First-principles data

Task: estimate the r2SCAN+rVV10 result for RbGe₃As₃ (space group Pnma).
Answer: average volume per atom 26.1 Å³/atom

Task: estimate the r²SCAN result for SrPdSn (space group Pnma) (without spin polarization).
Answer: enthalpy of formation -0.79 eV/atom

Task: estimate the HSE06 result for KMgBr3 (space group Pnma).
Answer: theoretical bandgap energy 5.13 eV

Task: estimate the r2SCAN+rVV10 result for CuSbS (space group Pnma).
Answer: average volume per atom 22.1 Å³/atom